First-principles data

Calculations on Fe2CaB6 (Immm, orthorhombic) with r²SCAN yield a largest spin moment within a sphere of 1.44 μB. With r²SCAN, we obtain for BaN4 (P-1) a unscreened plasma energy of free electrons of 2.61 eV, a least unscreened plasma energy over polarisations of 1.71 eV, a lowest plasmon of 3.08 eV, a width of clear window above plasmon of 1.55 eV, a plasmonic quality −ε1/ε2 at 633 nm of 0.91 and a sunlight absorbed by an opaque piece of 43 %. With r²SCAN, we obtain for In3PdSc12 (P4/mmm, tetragonal) an elastic constant (C11) of 98.2 GPa, an elastic constant (C12) of 43.9 GPa, an elastic constant (C13) of 58.5 GPa, an elastic constant (C33) of 93.8 GPa, an elastic constant (C44) of 45.9 GPa and an elastic constant (C66) of 46.4 GPa. Calculations on Hf2La2O5S2 (I4/mmm, tetragonal) with HSE yield a calculated band gap of 3.28 eV. With r2SCAN+U, we obtain for MnHoO3 (P6_3cm, hexagonal) a formation energy of -3.09 eV/atom. With r²SCAN, we obtain for TaGdCa2O6 (Pc, monoclinic) an other spins edge below the valence band top of 0.05 eV and an other spins edge above the conduction band bottom of 0.27 eV. Calculations on RuCo2Sr6O12 (C2/m, monoclinic) with r2SCAN+U yield a states at the Fermi level per eV per atom of its element (Sr 4d) of 0.020, a states at the Fermi level per eV per atom of its element (Co 3d) of 0.12, a states at the Fermi level per eV per atom of its element (Ru 4d) of 1.17 and a states at the Fermi level per eV per atom of its element (O 2p) of 0.19. Calculations on Tl2KCsCl8 (I-4, tetragonal) with r2SCAN+rVV10 yield an electrons per atom (filled shells, Tl 6p) of 1.3, an electrons per atom (filled shells, Cl 3p) of 5.5 and a band centre from the valence band top (filled shells, Cl 3p) of -0.88 eV. Calculations on C32H32N6O2 (P-1) with r2SCAN+rVV10 yield an electrons per atom (filled shells, C 2p) of 2.8, a band centre from the valence band top (filled shells, C 2p) of -5.70 eV, an electrons per atom (filled shells, H 1s) of 0.7, a band centre from the valence band top (filled shells, H 1s) of -6.46 eV, an electrons per atom (filled shells, O 2p) of 4.7 and a band centre from the valence band top (filled shells, O 2p) of -4.95 eV. Calculations on ScMgCsI6 (P312, trigonal) with r2SCAN+rVV10 yield a nearest neighbours (Sc–I) of 2.89 Å, a nearest neighbours (Mg–I) of 2.91 Å and a nearest neighbours (Cs–I) of 3.78 Å. With r2SCAN+rVV10 shifted to the HSE06 gap, we obtain for NpCuCsS3 (Cmcm, orthorhombic) a refractive index at long wavelengths of 2.41, an electronic permittivity of 5.81, a refractive index at 589 nm of 2.76, a birefringence at long wavelengths of 0.366, a birefringence at 589 nm of 0.694 and an onset of direct absorption at 1 per μm of 2.21 eV. Calculations on LiScPdIn (F-43m) with r²SCAN yield a states at the Fermi level of 0.71 per eV per atom.